First-principles data

compound, space group, case, method, remark, result
SnGeSeTe, Pmm2, -, DFT (PBEsol), without LO-TO splitting, maximum zone-center phonon frequency (no LO-TO splitting) 158 1/cm
GeSe (germanium monoselenide), -, two-dimensional (2D) nanosheet, WC, doubtful, conduction band minimum below the vacuum level 3.85 eV